Calculations on ZrSi on In2AsP(001) with r2SCAN yield an areal energy density of the interface of 0.37 J/m².

Calculations on the Ti2Ga3/ZnO(000-1) metal-semiconductor junction with r2SCAN yield an areal energy density of the interface of -1.55 J/m².

Calculations on Gd3Si5 on Si(110), with segregated Ge with r2SCAN yield an areal energy density of the interface of 0.96 J/m².

Calculations on the LuSi/CdS(000-1) metal-semiconductor junction with r2SCAN yield an areal energy density of the interface of -2.09 J/m².

Calculations on the PdCu/GaAs(110) metal-semiconductor junction with r2SCAN yield an areal energy density of the interface of 0.14 J/m².

Calculations on the PdSi/Si(110) metal-semiconductor junction, with interfacial S with r2SCAN yield an areal energy density of the interface of 0.72 J/m².

With r2SCAN, we obtain for Pt2Si on Si(110), with segregated In an areal energy density of the interface of 0.55 J/m².

With r2SCAN, we obtain for the Sc3In/GaN(0001) metal-semiconductor junction an areal energy density of the interface of -2.63 J/m².

Calculations on Zr5Si3 on Si(110), with segregated W with r2SCAN yield an areal energy density of the interface of 0.72 J/m².

With r2SCAN, we obtain for the Nb3Os/3C-SiC(001) metal-semiconductor junction an areal energy density of the interface of 2.26 J/m².

With r2SCAN, we obtain for the NiAl/3C-SiC(001) metal-semiconductor junction an areal energy density of the interface of 2.27 J/m².

With r2SCAN, we obtain for the V2AlC/AlAs(001) metal-semiconductor junction an areal energy density of the interface of 1.24 J/m².

With r2SCAN, we obtain for the Au5Sn/CdS(0001) metal-semiconductor junction an areal energy density of the interface of 0.17 J/m².

Calculations on the PdGa/H-terminated diamond(001) metal-semiconductor junction with r2SCAN yield an areal energy density of the interface of 1.28 J/m².

Calculations on the TiP/CdSe(0001) metal-semiconductor junction with r2SCAN yield an areal energy density of the interface of 0.37 J/m².

With r2SCAN, we obtain for Au5Sn on SiGe(001) an areal energy density of the interface of 0.27 J/m².

With r2SCAN, we obtain for the La/AlN(000-1) metal-semiconductor junction an areal energy density of the interface of 1.19 J/m².

Calculations on the Ba/H-terminated diamond(001) metal-semiconductor junction with r2SCAN yield an areal energy density of the interface of 0.46 J/m².

With r2SCAN, we obtain for the ScGa2/InP(110) metal-semiconductor junction an areal energy density of the interface of 0.40 J/m².

With r2SCAN, we obtain for the Re2P/GaN(0001) metal-semiconductor junction an areal energy density of the interface of 1.87 J/m².

With r2SCAN, we obtain for the Pd3P/Ge(110) metal-semiconductor junction an areal energy density of the interface of 0.43 J/m².

With r2SCAN, we obtain for the WSi2/CdSe(0001) metal-semiconductor junction an areal energy density of the interface of 1.90 J/m².

With r2SCAN, we obtain for the Ag3Sb/Si(110) metal-semiconductor junction an areal energy density of the interface of 0.74 J/m².

Calculations on the ZrBi/Si(001) metal-semiconductor junction with r2SCAN yield an areal energy density of the interface of 0.52 J/m².

With r2SCAN, we obtain for the RuB2/GaN(0001) metal-semiconductor junction an areal energy density of the interface of 2.03 J/m².

With r2SCAN, we obtain for the CoAl/Si(110) metal-semiconductor junction an areal energy density of the interface of 0.74 J/m².

With r2SCAN, we obtain for the SrGe/AlN(000-1) metal-semiconductor junction an areal energy density of the interface of 1.57 J/m².

Calculations on TaB2 on Ge(001) with r2SCAN yield an areal energy density of the interface of 1.36 J/m².

With r2SCAN, we obtain for the Ta2B/AlGaN2(0001) metal-semiconductor junction an areal energy density of the interface of 1.55 J/m².

With r2SCAN, we obtain for the CuAl/c-BN(110) metal-semiconductor junction an areal energy density of the interface of 3.45 J/m².

With r2SCAN, we obtain for TaPt3 on ZnO(10-10) an areal energy density of the interface of 1.08 J/m².

With r2SCAN, we obtain for the MoSi2/Si(111) metal-semiconductor junction, with interfacial Al an areal energy density of the interface of 1.57 J/m².